{"formula": "CO₂", "sg": "No. 60", "case": "-0.75% (100) biaxial strain", "xc": "HSE06+D3", "lowest zone-center optical phonon frequency (negative if imaginary) [1/cm]": 26.43}
{"formula": "2H-GaS", "case": "+1.5% uniaxial strain parallel to [112̄0]", "xc": "r2SCAN0", "calculated min. direct gap [eV]": 3.599, "lab value": "unstrained GaS (hexagonal layered, P63/mmc): smallest direct gap = 3.1 eV"}
{"formula": "ordered K₀.₅Na₀.₅NbS₃", "sg": "No. 25", "xc": "HSE06", "calculated energy gap [eV]": 0.4}
{"formula": "CsCaClBr2", "sg": "Cmcm", "xc": "PBEsol", "heat of formation [eV atom⁻¹]": -2.2}